Computed values

At the rev-vdW-DF2 level, an ordered monolayer of the amine C6H7N (R-NH2 → RNH2*, R = phenyl) on bare tetragonal SrTiO3(001), TiO2-ended (Γ = 3.3 molecules nm⁻², 1/cell) (remark: this kind of calculation missed its lab check) shows a film thickness from the topmost atom of the uncoated substrate to the topmost atom of the monolayer, ignoring hydrogen of 4.6 Å. According to HSE06 ΔSCF on r²SCAN geometries, a Zn atom (neighbours O at 1.93, 1.93, 2.07 and 2.09 Å; nearest metal Zn at 2.71 Å; 3.06 Å from the defect) at interstitial H (charge +1; as a hydroxyl; nearest metals Zn at 2.5 Å, Ga at 2.7 Å, In at 2.8 Å, Zn at 3.0 Å and Zn at 3.1 Å) in amorphous In-Ga-Zn oxide (In:Ga:Zn = 1:3:6) (remark: not checked against measurements; a learned potential made the glass; without the cell's charged background, about 0.2 eV higher per unit of positive charge) has a Zn 2p chemical shift in binding energy, referenced to the average of all Zn sites in the defect-free film of 0.63 eV. According to HISS, an N dangling bond (backed by two Si) with added F near the interface of Si3N4 on the polar faces of GaN (N-face (000-1) GaN/a-Si3N4 interface 2, 1.8 Å into the Si3N4) (remark: one site in one model; a metastable level in HSE06; the glass itself may hold the carrier; a lower structure may be missing; the passivant doesn't stay bonded at the defect; the defect moves or rebonds away from this site; a nearby site is lower; a lower state of another sort isn't counted; the same calculation in HSE06 missed its lab check) has an ε(0/-1) − E_VBM, GaN of 0.71 eV. According to r2SCAN, a Si vacancy in zircon-type ZrSiO4 (spin magnetic moments of 1 and 0 μB in charge states -1 and -2, respectively, metastable in charge state -1) (remark: one charge is never the lowest (negative U); such values missed their lab check) has a reorganization energy in charge state -1, from the optimized geometry of charge state -2 of 1.38 eV, a S_HR in charge state -1, from the geometry of charge state -2 of 44, a ħω_eff, charge state q = -1, along the -1/-2 configuration coordinate of 27 meV, a reorganization energy in charge state -2, from the optimized geometry of charge state -1 of 1.64 eV, a S_HR in charge state -2, from the geometry of charge state -1 of 41 and a ħω_eff, charge state q = -2, along the -1/-2 configuration coordinate of 35 meV. According to HISS, an As• site back-bonded to two Ga and one As, near the interface of Al2O3 grown on As-terminated GaAs(001) (1.2 Å into the GaAs from interface 1, the upper As-terminated (001) face of GaAs against Al2O3, total charge 0, reaction: among the atoms of As• + HCl, a step that breaks Cl-H and forms As-H) (remark: one path at one site in one model; not checked against measurements) has an energy of reaction (final minus initial state) of -1.96 eV. According to r²SCAN on HSE06 geometries, Be on a lattice site in C [Fd-3m] (charge +1, spin 3/2, about Td symmetry, nucleus: C with 4 C at 1.53 to 1.54 Å, 5.05 Å from the atom with the most spin, mean of 12 alike) (remark: in a test radical the isotropic part was over 25% off the all-electron value) has an isotropic HFCC for ¹³C of 0.66 MHz and an anisotropic ¹³C HFC A_aniso (A∥ = A_iso + 2A_aniso) of 0.56 MHz. At the r²SCAN+rVV10 level, a neutral Te atom on P's site in H-covered GaP(001)-2×2 (one H per dimer, 1.18 nm² cell) shows an average bond distance ⟨r⟩ to the surrounding host atoms for Te in the third atomic plane of 2.71 Å, a ⟨d(Te–host)⟩, layer 5 of 2.66 Å, a mean length of the Te atom's bonds to the host (in the seventh atomic layer) of 2.67 Å and an average Te–host bond length, ninth atomic layer of 2.65 Å. According to ωB97M-V/SMD//B3LYP-D4, Ta–O bond cleavage in TaO(OH)2-OTaO(OH)2 (a cluster model of Ta2O5) by F⁻ in aqueous solution (4 additional explicit water molecules, 1 M etchant, pathway in which the metal first binds the incoming group) (remark: this method missed its lab check; includes the metal's uptake of water; the metal may hold too few waters; forms with a further bridge, which can be much lower, were left out) has a G_rel of the product complex (25 °C, reference: infinitely separated reactants) of -102.5 kJ/mol.